DFT results

Sr2PtH4 in I4/mmm, point defect V_H[0] (12-fold site), 35-atom cell, from the pure elements / HSE06 (remark: doubtful: it includes the strain energy of another functional's geometry) / formation energy 0.37 eV
Nb4W3 in R-3m / HSE12s / density of states within about 0.4 eV of the Fermi level 0.760 states/eV per atom
GeSi4C4Sn in Cm, neutral C vacancy (4-fold site), 30-atom cell / LDA / density of states within about 0.4 eV of the Fermi level 0.156 states/eV per atom
low-cristobalite beryllium fluoride / HSE12 / computed band gap 10.98 eV